Simulation summary

Within HSE06 at r²SCAN's lattice, a Mg–Si defect pair (MgGa–SiGa) in β-Ga₂O₃ (space group #12) (C1-symmetry pair on gallium sites with coordination numbers 6 and 4, Q = 0 e) is found to have a ⟨d(Si–O)⟩ over 4 O neighbors of the defect Si of 1.646 Å.